The neutral point defect Rh_i in rhombohedral intermetallic LaRh2CoGa4 [R-3m, rhombohedral] (32 atoms per supercell, pure elements as reference) was studied in MACE-MPA-0 (machine-learned potential), where its energy of formation equals -0.01 eV.
Within r2SCAN+rVV10, the neutral point defect V_Si (3-fold site) in monoclinic zirconium nickel silicide Zr3Ni2Si4 [C2/m, monoclinic] (27-atom supercell) is found to have a N(E) within ~0.4 eV of E_F of 0.474 states/eV per atom.
Within PBEsol, the monoclinic C4Hf5N(110) surface [C2/m, monoclinic] (t_film = 12.3 Å) is found to have a workfunction of 3.64 eV.
Within HSE06, W substituting for Nb in KNbO3 [Amm2] (1 in 6) is found to have a calculated widest gap in the density of states around E_F of 2.697 eV and a calculated highest occupied to lowest unoccupied eigenvalue gap of 0.000 eV.
Within r²SCAN, the tetragonal intermetallic Ag2Cu3(100) surface [P4/nmm, tetragonal] (t_film = 11.5 Å) is found to have a workfunction of 4.24 eV.
Within r2SCAN+rVV10, the neutral point defect V_Nb (site 4 of 4) in monoclinic niobium tungsten selenide Nb4WSe10 [Cm, monoclinic] (45 atoms per supercell, pure elements as reference) is found to have an energy of formation of 4.99 eV.
the monoclinic zirconium aluminum silicide Zr2AlSi2(010) surface [C2/c, monoclinic] (t_film = 5.2 Å) was studied in r²SCAN, where its surface energy σ equals 1.76 J m-2.
Within r²SCAN, the point defect Co_Cu (site 1 of 2) in tetragonal copper bismuth sulfide Cu3BiS4 [I-42m, tetragonal] (16.7% Co doping) is found to have a length of lattice vector a of 5.536 Å, a cell length c of 10.38 Å, a ⟨d⟩ from the doped site to its 4 NNs of 2.118 Å and a ΔV_atom/V_atom of -1.615 %.
Within HSE06+D3(BJ), a free-standing 2D crystal of tetragonal hafnium telluride Hf3Te2 [I4/mmm, tetragonal] (number of layers: 1) is found to have a N(E) within ~0.2 eV of E_F of 0.288 states/eV per atom.
MnFe2PdCo2 [P2/m] was studied in PBEsol, where its magnetic moment equals 2.17 μ_B/atom.
The neutral point defect C_Si (next to 1 C) in orthorhombic CGe2Si3 [C2221, orthorhombic] (24-atom supercell) was studied in DD-RSH-CAM, where its calculated widest gap in the density of states around E_F equals 0.737 eV and its calculated highest occupied to lowest unoccupied eigenvalue gap equals 0.737 eV.
Within PBEsol+DMFT, tetragonal intermetallic TiWCo3Al3 [P-4m2, tetragonal] is found to have a largest local d moment surviving at long times in the paramagnet of 0.506 μB and a largest unscreened (instantaneous) d-shell local moment of 1.660 μB.
YCuAl [P-62m] was studied in PBEsol, where its E_form equals -0.47 eV/atom.
monoclinic Cl2HgO2Pb2 [C2/m, monoclinic] was studied in MS1, where its E_form equals -0.98 eV/atom.
Within r²SCAN, the (010) surface of Ti3In2Se6 [C2/m] (10.6 Å film) is found to have a ⟨d_NN⟩ of 2.579 Å, a slab thickness between the outermost nuclei of 9.617 Å and a smallest interatomic separation of 2.389 Å.
Within PBEsol+DMFT, the point defect Cd_Sb in rhombohedral manganese palladium tin antimonide Mn2Pd4SnSb [R-3m, rhombohedral] (substituted fraction x = 1/4) is found to have a largest local d moment surviving at long times in the paramagnet of 4.015 μB and a largest unscreened (instantaneous) d-shell local moment of 4.088 μB.
Within HLE17, the orthorhombic Ge2Se2SnTe(110) surface [Cmc21, orthorhombic] (t_film = 17.1 Å) is found to have an ionization energy of 5.61 eV.
The neutral point defect Zr_Sn in cubic intermetallic Zr6RhSn [Pm-3, cubic] (32 atoms per supercell, pure elements as reference) was studied in rev-vdW-DF2 (remark: doubtful: it includes the strain energy of another functional's geometry), where its energy of formation equals 1.61 eV.
the trigonal Cl6KMgSb(11-20) surface [P312, trigonal] (t_film = 10.0 Å) was studied in HSE06, where its conduction band minimum below the vacuum level equals 3.35 eV.
the tetragonal intermetallic Hf5MoRu4(101) surface [P4/mmm, tetragonal] (t_film = 6.3 Å) was studied in r²SCAN, where its workfunction equals 3.75 eV.
Sr substituting for Ba in BaSi2 [P4332] (1 in 8) was studied in PET-MAD-S 1.6 (machine-learned potential), where its substitutional energy equals 0.09 eV.
The point defect Pb_Sb in hexagonal zirconium titanium gallium antimonide Zr3Ti3GaSb2 [P-62m, hexagonal] (substituted fraction x = 1/6) was studied in optB88-vdW, where its N(E) within ~0.4 eV of E_F equals 0.698 states/eV per atom.
Within PBEsol, the (010) surface of Zr2Ti3RuN6 [C2/m] (4.6 Å film) is found to have a calculated electronic band gap of 0.00 eV.
A neutral Se-on-S antisite (site 2 of 4) in a sheet of Hf5S8Se2 (30-atom cell) was studied in HSE12s, where its conduction band minimum below the vacuum level equals 4.94 eV.